Calculated properties

DyBi2O4F (P4/mmm) | PBE | crystal density 8.605 g/cm^3 | average nearest-neighbor distance 2.383 Å | length of lattice vector a 3.850 Å | lattice constant c 8.635 Å | average F-site bond length (20 nearest neighbors) 3.466 Å
Ge2Ga2S5 (P-3m1) | rev-vdW-DF2 | crystal density 4.255 g/cm^3 | average nearest-neighbor distance 2.520 Å | length of lattice vector a 3.657 Å | lattice constant c 14.99 Å | average first-shell bond length around the S site 2.596 Å
MoCr6Co (P-6m2) | PBEsol | crystal density 8.219 g/cm^3 | average nearest-neighbor distance 2.447 Å | length of lattice vector a 5.053 Å | lattice constant c 4.265 Å | average Cr-site bond length (12 nearest neighbors) 2.553 Å
MoTi3V2N6 (Pmm2) | PBEsol | crystal density 6.453 g/cm^3 | average nearest-neighbor distance 2.064 Å | length of lattice vector a 2.937 Å | length of lattice vector b 4.177 Å | lattice constant c 8.923 Å | average Mo-site bond length (6 nearest neighbors) 2.125 Å
AlCu (P-6m2) | PBEsol | crystal density 5.633 g/cm^3 | average nearest-neighbor distance 2.574 Å | length of lattice vector a 2.762 Å | lattice constant c 4.040 Å | average Al-site bond length (12 nearest neighbors) 2.668 Å [observed: AlCu (η, C2/m): density = 5.31 g/cm³]
Mg2HgIn2Ga (Pm) | PBEsol | crystal density 6.970 g/cm^3 | average nearest-neighbor distance 2.924 Å | length of lattice vector a 6.357 Å | length of lattice vector b 4.513 Å | lattice constant c 9.111 Å | cell angle beta (conventional cell) 90.11 degrees
ordered Hg0.5Zn0.5Te (P3m1) | PBEsol | crystal density 6.911 g/cm^3 | average nearest-neighbor distance 2.703 Å | length of lattice vector a 4.447 Å | lattice constant c 21.93 Å | average Hg-site bond length (4 nearest neighbors) 2.791 Å
LiAlO2 (lithium aluminate) (P63/mmc) | LDA | crystal density 2.875 g/cm^3 | average nearest-neighbor distance 1.780 Å | length of lattice vector a 2.848 Å | lattice constant c 10.84 Å | average Al-site bond length (6 nearest neighbors) 1.911 Å [observed: LiAlO2 (γ, P41212): density = 2.55 g/cm³]
Ti3NiSi4 (Pm) | PBEsol | crystal density 4.750 g/cm^3 | average nearest-neighbor distance 2.427 Å | length of lattice vector a 4.941 Å | length of lattice vector b 3.867 Å | lattice constant c 5.909 Å | cell angle beta (conventional cell) 103.0 degrees
rutile zinc fluoride (P42/mnm) | PBEsol | crystal density 4.931 g/cm^3 | average nearest-neighbor distance 2.027 Å | length of lattice vector a 4.718 Å | lattice constant c 3.128 Å | average Zn-site bond length (6 nearest neighbors) 2.035 Å [observed: density = 4.9 g/cm³ (tetragonal), a = 4.715, c = 3.131 Å]
TaSi4C5 (P3m1) | PBE | crystal density 5.165 g/cm^3 | average nearest-neighbor distance 1.925 Å | length of lattice vector a 3.157 Å | lattice constant c 13.16 Å | average Ta-site bond length (4 nearest neighbors) 2.073 Å
RbNaMg2F6 (P4/mmm) | PBEsol | crystal density 3.577 g/cm^3 | average nearest-neighbor distance 2.137 Å | length of lattice vector a 3.978 Å | lattice constant c 7.951 Å | average Na-site bond length (12 nearest neighbors) 2.769 Å
La2FeSnS6 (Fm-3m) | PBEsol | crystal density 5.156 g/cm^3 | average nearest-neighbor distance 2.468 Å | length of lattice vector a 9.400 Å | average Sn-site bond length (6 nearest neighbors) 2.478 Å
Ag3P (P63/mmc) | PBEsol | crystal density 8.664 g/cm^3 | average nearest-neighbor distance 2.552 Å | length of lattice vector a 4.459 Å | lattice constant c 7.893 Å | average first-shell bond length around the Ag site 2.985 Å
rock-salt zinc oxide (Fm-3m), biaxial ε_∥ = +0.5%, (001) plane | PBEsol | crystal density 6.894 g/cm^3 | average nearest-neighbor distance 2.125 Å | shortest center-to-vertex distance in the O coordination polyhedron 2.125 Å | longest O bond length in the first coordination shell 2.148 Å | strain perpendicular to the (001) plane -0.581 % [observed: unstrained ZnO (rock salt, Fm-3m): density = 6.91 g/cm³]
BaAl2TiO6 (P4/mmm) | PBEsol | crystal density 5.454 g/cm^3 | average nearest-neighbor distance 1.978 Å | length of lattice vector a 3.720 Å | lattice constant c 7.375 Å | average Ti-site bond length (12 nearest neighbors) 2.489 Å
Li16Ta2As8O (R-3) | PBEsol | crystal density 3.923 g/cm^3 | average nearest-neighbor distance 2.394 Å | length of lattice vector a 7.211 Å | lattice constant c 30.69 Å | average As-site bond length (8 nearest neighbors) 2.603 Å
ordered W0.8Mo0.2 (I4/mmm) | PBE | crystal density 17.16 g/cm^3 | average nearest-neighbor distance 2.753 Å | length of lattice vector a 3.181 Å | lattice constant c 15.90 Å | average Mo-site bond length (14 nearest neighbors) 2.935 Å
LiErTa (P63/mmc) | PBE | crystal density 9.344 g/cm^3 | average nearest-neighbor distance 2.729 Å | length of lattice vector a 5.168 Å | lattice constant c 5.457 Å | average Er-site bond length (11 nearest neighbors) 3.099 Å
WSi2 (tungsten disilicide) (P6/mmm) | PBEsol | crystal density 9.666 g/cm^3 | average nearest-neighbor distance 2.513 Å | length of lattice vector a 4.295 Å | lattice constant c 2.581 Å | shortest interatomic distance involving W 2.581 Å [observed: WSi2 (MoSi2 type (C11b), I4/mmm): density = 9.75 g/cm³ (X-ray density)]
cubic antiperovskite Ba3NSb | PBE | crystal density 5.312 g/cm^3 | average nearest-neighbor distance 3.006 Å | length of lattice vector a 5.553 Å | average Ba-site bond length (2 nearest neighbors) 2.776 Å
KAlSTe (Pmm2) | r2SCAN | crystal density 2.913 g/cm^3 | average nearest-neighbor distance 2.585 Å | length of lattice vector a 3.896 Å | length of lattice vector b 4.246 Å | lattice constant c 7.777 Å | average Al-site bond length (4 nearest neighbors) 2.473 Å
CsCl-type lithium auride (Pm-3m) | PBEsol | crystal density 11.71 g/cm^3 | average nearest-neighbor distance 2.658 Å | length of lattice vector a 3.069 Å | average Li-site bond length (8 nearest neighbors) 2.658 Å
InNa3O2 (Pmmm) | PBE | crystal density 3.321 g/cm^3 | average nearest-neighbor distance 2.288 Å | length of lattice vector a 3.449 Å | length of lattice vector b 4.470 Å | lattice constant c 6.998 Å | average Na-site bond length (2 nearest neighbors) 2.341 Å
2H-MoSSe (P63mc) | r2SCAN+D3(BJ) | crystal density 6.005 g/cm^3 | average nearest-neighbor distance 2.445 Å
ZrVMnOs (F-43m) | PBE | crystal density 10.78 g/cm^3 | average nearest-neighbor distance 2.686 Å | length of lattice vector a 6.203 Å | average V-site bond length (8 nearest neighbors) 2.686 Å
RuCoIr2Si8 (P2/m) | PBE | crystal density 7.184 g/cm^3 | average nearest-neighbor distance 2.369 Å | length of lattice vector a 6.975 Å | length of lattice vector b 3.885 Å | lattice constant c 7.017 Å | cell angle beta (conventional cell) 110.8 degrees
CoCu2Al (R-3m) | PBEsol | crystal density 7.376 g/cm^3 | average nearest-neighbor distance 2.533 Å | length of lattice vector a 2.591 Å | lattice constant c 24.74 Å | average Co-site bond length (12 nearest neighbors) 2.555 Å
Hf3Si3C4Ge2 (P3m1) | rev-vdW-DF2 | crystal density 7.199 g/cm^3 | average nearest-neighbor distance 2.095 Å | length of lattice vector a 3.319 Å | lattice constant c 19.66 Å | average first-shell bond length around the Hf site 2.114 Å
SbTaP2I2 (P-6m2) | PBE+D3(BJ) | crystal density 6.446 g/cm^3 | average nearest-neighbor distance 2.776 Å | length of lattice vector a 3.823 Å | lattice constant c 12.59 Å | average P-site bond length (4 nearest neighbors) 2.450 Å
Au2CuInSn (P3m1) | r2SCAN | crystal density 11.51 g/cm^3 | average nearest-neighbor distance 2.724 Å | length of lattice vector a 4.537 Å | lattice constant c 5.589 Å | average Sn-site bond length (5 nearest neighbors) 2.780 Å
WSb2 (C2/m) | r2SCAN | crystal density 10.98 g/cm^3 | average nearest-neighbor distance 2.791 Å | length of lattice vector a 10.04 Å | length of lattice vector b 3.609 Å | lattice constant c 8.229 Å | cell angle beta (conventional cell) 119.9 degrees